DFT results

## Pd(001)/GaN(0001) contact with an interfacial H interstitial, sheet concentration of 1.42×10¹⁴ atoms/cm²
HSE06 results
remark: a coarse k-mesh; a lone dopant may differ; an idealized interface; the same calculation in r2SCAN failed its lab check on Si and Ge
change in n-type Schottky barrier height (doped − undoped): -0.03 eV

## Aea2 Si2CN4(100) on R-3m RbErO2(10-14)
r2SCAN+rVV10 results
work of separation: 1.34 J/m^2
minimum distance across the interface d_min: 1.62 Å
dipole potential step across the interface: 2.48 eV

## ZnO(0001) with a ScZn overlayer
r2SCAN results
interfacial energy: -3.87 J/m^2

## diamond(100) with an YIr overlayer
r2SCAN results
interfacial energy: 3.06 J/m^2

## L21 Co2FeAl(111)/tetragonal Nb4O5(101) interface
r2SCAN+rVV10 results
work of separation: 3.03 J/m^2
minimum distance across the interface d_min: 1.92 Å
junction contact potential: 0.70 eV

## SiC in P63mc (6H)
HSE06 results
theoretical energy gap: 2.9 eV

## Yb3Ge5 on ZnO(0001)
r2SCAN results
interfacial energy: -2.99 J/m^2

## amorphous Al0.8Ta0.2O1.7 on 4H-SiC
r2SCAN with hybrid band edges results
remark: a learned potential made the glass
valence band offset (barrier for holes from 4H-SiC into Al0.8Ta0.2O1.7): 2.682 eV

## P-3m1 Ni2In3(0001) on Pnma Sb2S3(100)
r2SCAN+rVV10 with HSE06 band edges results
remark: this method failed a lab check: a barrier's change between two metals on one substrate
φBn: 0.59 eV
φBp: 1.19 eV

## tetragonal CuInSe2(103)/tetragonal CuGaTe2(103) heterointerface, coincidence cell 2
r2SCAN+rVV10 results
remark: not checked against measurements
VBO (CuInSe2 relative to CuGaTe2): -0.32 eV
CBO (CuInSe2 relative to CuGaTe2): -0.91 eV

## cubic LaPd3(100)/chalcopyrite MgGeAs2(001)
r2SCAN+rVV10 with HSE06 band edges results
remark: this method failed a lab check: a barrier's change between two metals on one substrate
φBn: 1.00 eV
φBp: 0.51 eV

## tetragonal AlGaAs2(001) [zincblende (100)]/emplectite BiCuS2(001) heterointerface
r2SCAN+rVV10 with HSE06 band edges results
VBO (AlGaAs2 relative to BiCuS2): 1.06 eV
CBO (AlGaAs2 relative to BiCuS2): 1.61 eV

## junction between InAs1−xPx (x = 0.5) and InxAl1−xAs (x = 0.3125) (substrate: InP(001))
HSE06 + SOC results
CBO (In0.3125Al0.6875As relative to InAs0.5P0.5): 0.728 eV
VBO (InAs0.5P0.5 relative to In0.3125Al0.6875As): 0.147 eV
theoretical band gap of InAs0.5P0.5: 0.834 eV
theoretical band gap of In0.3125Al0.6875As: 1.709 eV

## Pnma SrCO3(001) on I4/mmm Ba2PbO4(112)
r2SCAN+rVV10 results
work of separation: 0.87 J/m^2
minimum distance across the interface d_min: 2.37 Å
dipole potential step across the interface: -1.33 eV

## Fddd TiGe2(111) on P-4m2 AlInAs2(100) [zincblende (110)]
r2SCAN+rVV10 results
remark: this method failed a lab check: work of separation
work of separation: 0.93 J/m^2

## cubic VH2(111)/orthorhombic PtSi(011) interface
r2SCAN+rVV10 results
work of separation: 1.79 J/m^2
minimum distance across the interface d_min: 1.81 Å
junction contact potential: -0.53 eV

## orthorhombic Ir3Si4(100)/orthorhombic Sb2S3(100) interface
r2SCAN+rVV10 results
minimum distance across the interface d_min: 2.18 Å
dipole potential step across the interface: 0.23 eV

## tetragonal WB(001)/cubic GaAs(110) interface
r2SCAN+rVV10 results
remark: this method failed a lab check: work of separation
work of separation: 1.66 J/m^2

## La0.5Y0.5ScO3/AgTaO3 on AgTaO3(001)
a dielectric-dependent hybrid + SOC results
VBO (La0.5Y0.5ScO3 relative to AgTaO3): -0.619 eV
theoretical band gap of La0.5Y0.5ScO3: 6.361 eV
theoretical band gap of AgTaO3: 3.324 eV

## monoclinic HfTe3(001)/rhombohedral NaErS2(10-14) interface
r2SCAN+rVV10 results
remark: this method failed a lab check: work of separation
work of separation: 0.39 J/m^2

## (110)-oriented PtSi contact on (111)-oriented silicon, with aluminum substituted for silicon at the interface, sheet concentration of 1.3×10¹⁴ atoms/cm²
r2SCAN results
remark: an idealized interface; this method failed its lab check
ΔE vs. main interface site (Si site, Si interior): 1.93 eV
energy at the substitutional site in the sixth Si atomic layer relative to the main interface site: 1.84 eV
substitutional impurity energy in the third atomic plane of silicon, referenced to the principal interface site: 1.63 eV
relative energy E_rel on a lattice site in the 1st atomic plane of Si (main interface site taken as zero): 1.12 eV
energy on the Si site in the first atomic layer of PtSi relative to the main interface site: 0.13 eV
relative energy ΔE at the substitutional Si site in the third atomic layer of PtSi (main interface site taken as zero): 0.00 eV

## cubic LaSn3(100)/α-CdP2(100) interface
r2SCAN+rVV10 results
minimum distance across the interface d_min: 2.68 Å
dipole potential step across the interface: -0.55 eV

## W(110) coating on zircon-structured ScPO4(100)
r2SCAN+rVV10 results
film–substrate separation: 2.09 Å

## junction between In0.9375Ga0.0625As0.625P0.375 and InP (substrate: InP(001))
HSE06 + SOC results
CBO (InP relative to In0.9375Ga0.0625As0.625P0.375): 0.290 eV
VBO (In0.9375Ga0.0625As0.625P0.375 relative to InP): 0.375 eV
theoretical band gap of In0.9375Ga0.0625As0.625P0.375: 0.719 eV
theoretical band gap of InP: 1.384 eV

## junction between BaHfxTi1−xO3 (x = 0.25) and BaSnO3 (substrate: PbZr0.5Hf0.5O3(001))
a dielectric-dependent hybrid + SOC results
VBO (BaHf0.25Ti0.75O3 relative to BaSnO3): 0.656 eV
theoretical band gap of BaHf0.25Ti0.75O3: 3.301 eV
theoretical band gap of BaSnO3: 3.079 eV

## Ta3Co on amorphous SiO2
r2SCAN with HSE06 band edges results
remark: a learned potential made the glass; doubtful
φBp: 5.328 eV

## Ta(110) on MgTiO3(10−14) (ilmenite structure)
r2SCAN+rVV10 results
remark: this method failed a lab check: a work of adhesion's change between two substrates
work of separation: 2.05 J/m^2
effective work of adhesion min(W_sep, 2γ_metal): 2.05 J/m^2
wetting angle: 106 °

## cubic CuCl(110)/tetragonal CuInS2(110) heterointerface
r2SCAN+rVV10 results
remark: this method missed its lab check
VBO (CuCl relative to CuInS2): 0.41 eV
CBO (CuCl relative to CuInS2): 0.95 eV

## Pm-3m SrTiO3(100) on P-3m1 AgScSe2(10-14)
r2SCAN+rVV10 results
work of separation: 0.96 J/m^2
minimum distance across the interface d_min: 2.18 Å
dipole potential step across the interface: -0.99 eV

## zircon-type NbBO4(110)/tetragonal Ba2ZrO4(001) interface
r2SCAN+rVV10 results
work of separation: 0.28 J/m^2
minimum distance across the interface d_min: 2.88 Å
dipole potential step across the interface: 1.61 eV

## InGaAs2(110) with a ScSn2 overlayer
r2SCAN results
interfacial energy: 0.14 J/m^2

## R-3m CdCN2(01-12) on Fd-3m Si(100)
r2SCAN+rVV10 results
work of separation: 1.42 J/m^2
minimum distance across the interface d_min: 1.79 Å
dipole potential step across the interface: -1.44 eV